Computed values

r²SCAN predicts that tetragonal IrV2Ta in P4_2/mmc has a Ta 5d PDOS at EF (states/eV/Ta atom) of 0.34, a V 3d PDOS at EF (states/eV/V atom) of 0.64 and an Ir 5d PDOS at EF (states/eV/Ir atom) of 0.23.
r²SCAN predicts that hexagonal CoScAs in P-62m has a Sc 3d PDOS at EF (states/eV/Sc atom) of 0.22, a Co 3d PDOS at EF (states/eV/Co atom) of 0.18, an As 4s PDOS at EF (states/eV/As atom) of 0.003 and an As 4p PDOS at EF (states/eV/As atom) of 0.044.